DFT results

r²SCAN gives an In atom (bonded to 5 O at 2.07 to 2.24 Å) in amorphous phase of InGaZnO4 (3 K/ps quench) (no defects, quench #1) (remark: such values missed their lab check, which had only other elements; a learned potential made the glass) a quadrupole coupling constant C_Q of ¹¹⁵In of -145 MHz and an electric-field-gradient (EFG) asymmetry η of 0.59.